At the DFT (PBE) level, Ca3 Ga2 N4 (space group C2/c) (keeping the Ca3Al2N4 lattice) shows an electron effective mass of 0.26 m_e.
At the DFT-LDA level, Pb2SnTiO6 (space group R3m) (+0.8% uniaxial strain along [0001]) shows an electron effective mass of 0.96 m_e.
According to DFT (PBE), antifluorite Li2O has an electron effective mass of 0.53 m_e.
According to DFT (PBE), zinc blende BeS (space group F-43m) (-1% [001] uniaxial strain) has an electron effective mass of 0.38 m_e.
According to DFT (PBEsol), ordered Sc0.5In0.5N (space group P4/mmm) has an electron effective mass of 0.12 m_e.
At the r2SCAN+rVV10 level, S1 Sb2 Se1 Te1 (space group R3m) shows an electron effective mass of 0.79 m_e.
According to rVV10, ordered MoS0.75Te1.25 (space group Cm) (-2.4% [010] uniaxial strain) has an electron effective mass of 0.63 m_e.
According to GLLB-SC, Ca1 Cd1 Te3 Zn1 (space group P3m1) has an electron effective mass of 0.13 m_e.